At the PET-OMat-S+D3(BJ) (machine-learned potential) level, CoVSi (F-43m) (uniaxial [001] strain of +2%) shows a wavenumber of the lowest-lying optical phonon at the Brillouin zone centre (negative if imaginary) of 299.8 cm-1.
According to MACE-MPA-0 (machine-learned potential), Ag3BrI2 (P-3m1) has a wavenumber of the lowest-lying optical phonon at the Brillouin zone centre (negative if imaginary) of 14.98 cm-1.
According to SCAN, GaB3P4 (P-43m) has a wavenumber of the lowest-lying optical phonon at the Brillouin zone centre (negative if imaginary) of 214.8 cm-1.
At the DFT (r2SCAN) level, Zn2SSe (P-4m2) shows a wavenumber of the lowest-lying optical phonon at the Brillouin zone centre (negative if imaginary) of 81.68 cm-1 and an orientationally averaged electronic relative permittivity ε_r,∞ of 5.907.